Pt-substitutional Ni in freestanding ML 1T-PtSe₂ by r2SCAN+rVV10 + spin-orbit coupling (remark: such values missed their lab check) -> ε(0/-) − Ev 1.22 eV, Ec − ε(0/-) 0.18 eV, defect level ε(0/-1) with respect to the vacuum level -4.53 eV, ε(-/2-) − Ev 2.07 eV, Ec − ε(-/2-) -0.68 eV, defect level ε(-1/-2) with respect to the vacuum level -3.68 eV
gas-phase dissociation BMe(OiPr) → BMe + OiPr by CCSD(T)//ωB97X-D3(BJ) (remark: not checked against measurements) -> bond dissociation energy D_0 4.69 eV
ScAl7N8 (Cm), O on N's site, an ordered alloy, on the 2a site with 3 Al + 1 Sc neighbours at a mean 1.92 Å by r2SCAN (remark: this charge state isn't settled) -> minimum O–Al interatomic distance in charge state 0 1.83 angstrom, magnitude of the O displacement from its lattice site for defect charge 0 0.24 angstrom
In-Zn-O in the amorphous phase (In:Zn at. ratio 1:1), Zn atom (bonded to 4 O; 3.69 Å from the defect) at an O vacancy holding one H (charge -1; as H on metal; the missing O was bonded to 2 In and 1 Zn; nearest metals In at 1.6 Å, In at 1.8 Å, Zn at 2.3 Å, In at 3.2 Å and In at 3.3 Å) by r2SCAN (remark: not checked against measurements; a learned potential made the glass; the structure isn't a minimum in HSE06; it may ionize in a larger cell; metals trap two of the electrons, and in HSE06 such forms are almost never as stable as charge +1; without the cell's charged background, about 0.2 eV higher per unit of positive charge; with the core hole its sign may differ) -> initial-state Zn 1s core-level binding energy shift relative to the Zn average in the defect-free film 0.07 eV, change in the atom's initial-state Zn 1s binding energy on introducing the defect 0.11 eV
bare W(110), reaction [C2H3O2]* + AlMe3 → Me* + [C2H3O2]AlMe2* (AlMe3 = trimethylaluminium) at a full inhibitor layer of acetic acid (bound by AcOH → C2H3O2* + ½ H2; 7.4 per nm²), 1.48 nm² cell, gas at 10 Pa by transition-state theory on r2SCAN+rVV10 (remark: not checked against measurements; from a constrained structure, not a true saddle; the product can fall back, so it assumes a further step that takes 1 s; the top may be a constrained point on the way into the layer; with estimated vibrations) -> log10 of the net rate per site in s⁻¹ at 150 °C, for this reaction in the absence of competing ones -21.3, log10 of the net rate per site in s⁻¹ at 250 °C, for this reaction in the absence of competing ones -19.5, log10 of the net rate per site in s⁻¹ at 350 °C, for this reaction in the absence of competing ones -18.8
gas-phase reaction Al(N(CH3)2)2I → Al(N(CH3)2)(CH3N)I + CH3 by a collision-limit estimate on r2SCAN-D4//PBE0-D3(BJ) with Lindemann falloff (remark: not checked against measurements) -> upper-limit log10 k (k in s⁻¹) at 300 °C with 100 Pa of N₂ as bath gas -9.6
surface reaction CH₂C(O)CHCO(ads) + O(ads) → CHC(O)CHCO(ads) + OH(ads) on Ru(10-11) by optB88-vdW//rev-vdW-DF2 (remark: not checked against measurements) -> ΔE of reaction with adsorbates at infinite separation 0.80 eV
OH-terminated amorphous SiO₂ (4.1 OH nm⁻²), reaction O-H* + RuCpEt(CO)2 → O-RuEt(CO)2* + CpH (RuCpEt(CO)2 = dicarbonyl(cyclopentadienyl)(ethyl)ruthenium), slab cell with a surface area of 1.45 nm² by r2SCAN+rVV10 (remark: not checked against measurements; one patch of a glass that a learned potential made; the reference surface relaxed to a lower form; the slab has a lower form) -> ΔE_rxn (separated reactants → adsorbed products) 0.21 eV, overall reaction energy, separated reactants to separated products 1.08 eV, annealed-surface reaction energy, separated reactants to separated products 0.85 eV, desorption energy E_des of the gas-phase product 0.87 eV
In-Zn-O in the amorphous phase (In:Zn at. ratio 1:3), Zn atom (neighbours O at 1.90, 1.97 and 1.99 Å; H at 1.70 Å; nearest metal Zn at 2.85 Å; 1.7 Å from the defect) at interstitial H (charge 0; as H on metal; nearest metals Zn at 1.6 Å, Zn at 1.7 Å, Zn at 2.8 Å, In at 2.9 Å and Zn at 3.4 Å) by LAK on r2SCAN geometries (remark: a learned potential made the glass; the structure isn't a minimum in HSE06; this form is never the stable one in HSE06) -> site-projected s spin magnetisation (PAW sphere) -0.004 electrons, p spin population ρp inside the atom's PAW sphere 0.010 electrons, l = 2 spin population in the atom's PAW augmentation sphere 0.032 electrons
gaseous ZnMe(OtBu)⁻, doublet, anion of: (tert-butoxo)(methyl)zinc by ωB97X-D3(BJ) (remark: the ion is at best metastable) -> Hirshfeld atomic charge of Zn -0.01 e, net Hirshfeld charge on the Me ligand -0.41 e, t-butoxide ligand charge (Hirshfeld) -0.57 e, Hirshfeld ρs(Zn) 0.78, integrated Hirshfeld spin density on the methyl group 0.16, OtBu Hirshfeld spin population 0.06
loss of one Cl atom from adsorbed AlCl₂ to the surface, forming AlCl* and Cl*, on Al-terminated RuAl(100) by rev-vdW-DF2 (remark: this method missed its lab check) -> intrinsic activation energy of the surface step, from the adsorbed reactant 0.34 eV
Pd₃P (Pnma), geometry optimized at the r²SCAN level, axis convention c < a < b by PBEsol + Boltzmann transport with a constant mean free path (remark: not checked against measurements) -> transverse orbital magnetoresistance Δρ/ρ at Bλ = 100 T nm (averaged over three axes) 2.1 %, transverse orbital magnetoresistance Δρ/ρ at Bλ = 1000 T nm (averaged over three axes) 48 %, orbital Δρ/ρ (B ∥ I, three-axis average, Bℓ = 100 T nm) 1.1 %, orbital Δρ/ρ (B ∥ I, three-axis average, Bℓ = 1000 T nm) 21 %
acetone adsorbed on Mo(110), with half a layer of O in threefold hollows (2×1), intact molecule, surface coverage 0.89 nm^-2 by r2SCAN+rVV10 -> adsorption-induced deformation energy of the surface 0.11 eV, adsorbate preparation energy 0.14 eV, interaction energy of adsorbate and substrate frozen in their adsorbed geometries -1.58 eV, change in nonlocal dispersion energy on adsorption -0.38 eV
parallel bilayer of GaSe-type AlS on H-MoTe2 in AbA CaaC stacking, stacking sequence read from the bottom up, capital letters denote anions, lattice-matched by strain by HSE06 on r2SCAN+rVV10 geometries (remark: not checked against measurements) -> calculated band-gap energy 1.23 eV
cleavage of hydrogen from surface-bound CH₃CH₂CH₂CH₂, with CH₃CH₂CH₂CH and H both staying adsorbed, on θ-CuAl₂(001) terminated by aluminum by optB88-vdW//rev-vdW-DF2 (remark: not checked against measurements) -> ΔE of reaction with adsorbates at infinite separation 0.00 eV
layered hexagonal (held flat) AlN with B on 16.7% of the cation sites, with the dopants filling adjacent basal planes in turn, stress-free, Al40B8N48 cell by LDA (remark: not checked against measurements) -> a lattice parameter 3.179 angstrom, c 4.329 angstrom
OH-covered monoclinic HfO₂(-111) (2.3 terminal OH nm⁻², 2.3 bridging OH nm⁻²), band of the O-H stretch of OH bonded to two Hf (one mode per cell) at the reacting site after the step O-H* + SiMe3(NMe2) → O-SiMe3* + HNMe2, A_cell = 1.3 nm² by PBEsol (remark: not checked against measurements; the product may have lower forms) -> IIR per cell (E ⊥ surface) 2.7 km/mol
amorphous Al2O3 with 7.2 OH per nm², reaction [C2H3O2]* + MoO2Br2 → Br* + [C2H3O2]MoO2Br* at a full inhibitor layer of acetic acid (bound by AcOH + OH* → C2H3O2* + H2O; 5.4 per nm²), 1.11 nm² cell, gas at 10 Pa by transition-state theory on optB88-vdW//r2SCAN+rVV10 (remark: not checked against measurements; from a constrained structure, not a true saddle; one patch of a glass that a learned potential made; the reference layer relaxed to a lower form; the slab has a lower form; with estimated vibrations) -> log10(k/s⁻¹) from the adsorbed state at 400 °C 2.8
pyridine-loss channel leading to InH₃⁻ in gas-phase DEA to InH₃·py, py: pyridine by PBE0-D3(BJ)//ωB97X-D3(BJ) (remark: not checked against measurements) -> thermodynamic threshold (T = 0 K) 0.23 eV
product adduct in the gas-phase ligand-exchange reaction of NbF₅ with AlH(CH₃)₂ to give NbHF₄ and Al(CH₃)₂F, singlet state by PW6B95-D3(BJ)//ωB97X-D3(BJ) (remark: not checked against measurements) -> enthalpy minus the summed enthalpies of the isolated reactants, all at 298 K -153.4 kJ mol⁻¹
gas-phase dissociation SeHMe⁻ (in loosely held pieces) → SeH⁻ + CH3 by ωB97M-V//ωB97X-D3(BJ) (remark: not checked against measurements; the ion is at best metastable) -> fragmentation energy at 0 K 0.06 eV
free pair of neutral silicon and iridium atoms, lowest-lying state found, classical elastic scattering, repulsive part of the interaction, Ir initially at rest, vs. Si lab kinetic energy by scalar-relativistic r2SCAN (remark: not checked against measurements) -> nuclear stopping cross section at 115 eV 98.3 eV Å², nuclear stopping cross section at 344 eV 187 eV Å², nuclear stopping cross section at 1146 eV 329 eV Å², nuclear stopping cross section at 3438 eV 502 eV Å²
InGaZnO₄ (indium gallium zinc oxide) (P2/m), Li-F pair (LiZn–FO), Ga and Zn ordered in rows, charge +1, spin 1/2, on the O site with 3 In and 1 Zn at a mean 2.12 Å, about Cs symmetry, nucleus: In with 6 O at 2.14 to 2.24 Å, 4.58 Å from the atom with the most spin, mean of 2 alike by HSE06 (remark: the isotropic part lacks core polarization) -> isotropic hyperfine coupling constant a_iso for ¹¹⁵In -16.3 MHz, anisotropic ¹¹⁵In hyperfine interaction constant b (A∥ = a + 2b) 0.42 MHz
amorphous indium gallium zinc oxide with an atomic ratio of In:Ga:Zn = 1:3:2, O atom (bonded to 2 Ga and 1 Zn; 2.44 Å from the defect) at an O vacancy (charge +2; the missing O was bonded to 2 In, 1 Ga and 1 Zn; nearest metals In at 2.1 Å, Ga at 2.2 Å, Zn at 2.5 Å, Zn at 3.6 Å and In at 3.6 Å) by HSE06 on r2SCAN geometries (remark: such values missed their lab check; a learned potential made the glass) -> ¹⁷O quadrupolar coupling constant C_Q 5.59 MHz